According to MS-B86bl, CdPbSeTe (P4/nmm) (at 2 GPa) has a volume of 28.3 Å³ per atom.